Calculated properties

gas-phase dissociation Zr(SiH3)(NMe2)3 → Zr(SiH3)(NMe2)2 + NMe2 | ωB97M-V//ωB97X-D3(BJ) (remark: not checked against measurements) | bond dissociation energy (BDE) at 0 K 4.04 eV
gas-phase dissociation Ga(SiMe3)Cl2 → Ga(SiMe3)Cl + Cl | CCSD(T)//ωB97X-D3(BJ) (remark: not checked against measurements) | bond dissociation energy (BDE) at 0 K 4.35 eV
gas-phase reaction BCl₂[N(SiMe3)2] → BCl₂ + N(SiMe3)2, hmds: bis(trimethylsilyl)amido | B2GP-PLYP-D3(BJ)//ωB97X-D3(BJ) (remark: not checked against measurements) | bond dissociation energy (BDE) at 0 K 5.66 eV
gas-phase dissociation Ti(C5Me5)H3 → TiH3 + C5Me5 | ωB97M-V//ωB97X-D3(BJ) (remark: not checked against measurements) | bond dissociation energy (BDE) at 0 K 3.79 eV
gas-phase dissociation BCl₂(hfac) → BCl₂ + hfac, hfac: hexafluoroacetylacetonato | r2SCAN-D4//ωB97X-D3(BJ) (remark: not checked against measurements) | bond dissociation energy (BDE) at 0 K 5.26 eV
Mn(NH₂)(CO)₃ → Mn(NH₂)(CO)₂ + CO (gas phase) | r2SCAN-D4//ωB97X-D3(BJ) (remark: not checked against measurements; a ground state's spin is unsure) | bond dissociation energy (BDE) at 0 K 1.88 eV
W(PF₃)₄ → W(PF₃)₃ + PF₃ (gas phase) | PBE0-D3(BJ)//ωB97X-D3(BJ) (remark: not checked against measurements) | bond dissociation energy (BDE) at 0 K 1.90 eV
gas-phase dissociation InMe2(iBu) → InMe(iBu) + CH3 | CCSD(T)//ωB97X-D3(BJ) (remark: not checked against measurements) | bond dissociation energy (BDE) at 0 K 2.72 eV
the gas-phase dissociation Si(NMe2)2(OMe) → Si(NMe2)(OMe) + NMe2 | CCSD(T)//ωB97X-D3(BJ) (remark: not checked against measurements) | bond dissociation energy (BDE) at 0 K 1.89 eV
the gas-phase dissociation Y(NMe2)2(OH) → Y(NMe2)(OH) + NMe2 | ωB97M-V//ωB97X-D3(BJ) (remark: not checked against measurements) | bond dissociation energy (BDE) at 0 K 3.54 eV
gas-phase dissociation Ni(EtCp)H → NiH + EtCp | CCSD(T)//ωB97X-D3(BJ) (remark: not checked against measurements) | bond dissociation energy (BDE) at 0 K 3.15 eV
gas-phase dissociation CoCp(C4H6) → CoCp + 1,3-C4H6, ligand: butadiene | B2GP-PLYP-D3(BJ)//ωB97X-D3(BJ) (remark: not checked against measurements) | bond dissociation energy (BDE) at 0 K 3.35 eV